DFT results

When beta-gallium monoselenide (P63/mmc) (under uniaxial strain of +0.75% in the [1-100] direction) is calculated with r2SCAN+D3(BJ), the E_strained − E_unstrained is 0.411 meV/atom and the uniaxial stress (tension positive) is 0.707 GPa.
We ran DFT (PBEsol) on Rb2HCl (P4/mmm) and found that its calculated E_gap is 3.21 eV.